Simulation summary

formula	symmetry	functional	result
ZrMn6Fe6	Cm	DFT-r2SCAN	elastic stiffness C44 67.5 GPa; elastic stiffness C55 100 GPa; elastic stiffness C66 68.6 GPa; elastic stiffness C15 -1.5 GPa; elastic stiffness C25 -7.4 GPa; elastic stiffness C35 -2.5 GPa
Sr2PdPt	P21/m, No. 11	DFT-r2SCAN	elastic stiffness C44 27.7 GPa; elastic stiffness C55 21.8 GPa; elastic stiffness C66 30.1 GPa; elastic stiffness C15 -0.2 GPa; elastic stiffness C25 2.8 GPa; elastic stiffness C35 3.1 GPa
MoO3	Pc, No. 7	r2SCAN+rVV10	elastic stiffness C11 77.0 GPa; elastic stiffness C12 11.0 GPa; elastic stiffness C13 52.0 GPa; elastic stiffness C22 76.3 GPa; elastic stiffness C23 0.6 GPa; elastic stiffness C33 109 GPa
BaSb2B4O12	C2/c, No. 15	DFT-r2SCAN	elastic stiffness C46 29.4 GPa
Cr2Ti3Nb(PO4)6	P1	r2SCAN+U	elastic stiffness C45 5.2 GPa; elastic stiffness C46 3.5 GPa; elastic stiffness C56 -3.9 GPa
LaAu3Zn2	Cmcm, No. 63	DFT-r2SCAN	elastic stiffness C44 23.2 GPa; elastic stiffness C55 23.7 GPa; elastic stiffness C66 5.1 GPa
Mg4MnTe4S	I-4, No. 82	r2SCAN+rVV10	elastic stiffness C16 5.9 GPa
ZnPdO3	R-3	DFT-r2SCAN	elastic stiffness C15 -22.7 GPa
Ca3AgO4	Pm-3m	DFT-r2SCAN	elastic stiffness C11 228 GPa; elastic stiffness C12 69.3 GPa; elastic stiffness C44 63.7 GPa
La2Pd5Cu2	P4/mmm, No. 123	DFT-r2SCAN	elastic stiffness C11 158 GPa; elastic stiffness C12 78.8 GPa; elastic stiffness C13 103 GPa; elastic stiffness C33 155 GPa; elastic stiffness C44 19.0 GPa; elastic stiffness C66 36.1 GPa
Tm(SeO3)Cl	Pnma, No. 62	DFT-r2SCAN	elastic stiffness C11 41.5 GPa; elastic stiffness C12 13.8 GPa; elastic stiffness C13 41.3 GPa; elastic stiffness C22 180 GPa; elastic stiffness C23 29.1 GPa; elastic stiffness C33 127 GPa
K2AuSb	Cmcm, No. 63	r2SCAN+rVV10	elastic stiffness C44 19.2 GPa; elastic stiffness C55 7.0 GPa; elastic stiffness C66 4.0 GPa